Computed values

Calculations on AuInTi4 (#65) with r2SCAN yield an elastic stiffness constant C44 of 77.6 GPa, an elastic stiffness constant C55 of 94.4 GPa and an elastic stiffness constant C66 of 77.4 GPa.
Calculations on Ba2Pd2Au15 (R-3m) with r2SCAN yield a CIE L* of 80, an a* value of 1, a colour coordinate b* of 9 and a C* (CIELAB color) of 9.
With r2SCAN, we obtain for CuLa2Pt3Si4 (#115) a DOS(EF) of 0.40 per eV per atom.
With r2SCAN, we obtain for Co5CuTe8 (#216) (remark: metallic, and in good metals electrons carry most of the heat) a B/G of 2.04, a compressional wave velocity of 4.02 km/s, a shear-wave speed cs of 2.19 km/s, an average acoustic velocity of 2.44 km/s, a θD of 260 K and a κL,min of 0.60 W m⁻¹ K⁻¹.
Calculations on Ni3O11P3 (#14) with r²SCAN+U shifted to the HSE06 gap yield a calculated absorption onset relative to the band gap of 0.00 eV, a threshold energy for direct absorption of 10 per micrometer of 1.09 eV, a 589 nm absorption coefficient due to k-conserving transitions of 9.3 per μm and an ideal PCE at 0.5 μm absorber thickness (direct transitions only) of 31.5 %.
Calculations on HfZr3Sb2As2 (P3m1) with r2SCAN yield an incompressibility of 115 GPa.
Calculations on SeZr (#62) with r2SCAN yield a 4d orbital population per Zr atom (occupied states) of 3.2, a centre of gravity of the occupied Zr 4d states with respect to the Fermi energy of -2.77 eV, a 4p orbital population per Se atom (occupied states) of 4.5 and a centre of gravity of the occupied Se 4p states with respect to the Fermi energy of -4.94 eV.
Calculations on KLi2ScCl6 (R3) with r²SCAN + SOC yield a spin splitting of the valence band of 20 meV and a spin-splitting energy ΔE (CB) of 8 meV.
With r2SCAN, we obtain for perovskite SrTaO2N (I4/mcm) a magnitude of the Ta quadrupole coupling constant of 2936 MHz, a frequency of the uppermost Ta NQR line of 629 MHz, an electric field gradient Vzz at O of -3.01 ×10²¹ V/m², an EFG asymmetry parameter η at the O site of 0.60, a magnitude of the O quadrupole coupling constant of 1.86 MHz and a frequency of the uppermost O NQR line of 0.526 MHz.
Calculations on W2Mn3Fe (P63/mmc) with r2SCAN yield a shear modulus μ of 130 GPa, an E of 313 GPa, a Poisson's coefficient ν of 0.21, a crystallographic density Dx of 12.5 g/cc, an incompressibility K of 177 GPa and a universal anisotropic index of 0.03.
Calculations on SrNiAs (I41md) with r2SCAN yield an average Bader volume of Sr of 18.1 Å^3, an average Bader volume of Ni of 18.4 Å^3 and an average Bader volume of As of 26.8 Å^3.
With r²SCAN+rVV10, we obtain for Ag2Br6NaY (#146) a formation enthalpy of -1.37 eV/atom.
Calculations on Y2CoCuC (P4/mmm) with r2SCAN yield a wavelength of the dip in reflectivity of 560 nm and a reflectivity at the bottom of the spectral dip of 43 %.
With r2SCAN, we obtain for Ag3ScCl6 (R-3) an ab-plane effective electron mass of 2.4 m0 and an electron effective mass along [001] of 25 m0.
Calculations on Sc4IrPt3 (Pmmm) with r2SCAN yield a calculated VBM–CBM gap of 0.00 eV.
With r2SCAN, we obtain for Ac3O8Rb4Tl (#166) a 4p orbital population per Rb atom (occupied states) of 5.9, a normalized first moment of the occupied Rb 4p projected density of states about the VBM of -10.24 eV, a 6s orbital population per Tl atom (occupied states) of 0.9, a normalized first moment of the occupied Tl 6s projected density of states about the VBM of -4.83 eV, a 6p orbital population per Tl atom (occupied states) of 0.7 and a normalized first moment of the occupied Tl 6p projected density of states about the VBM of -2.03 eV.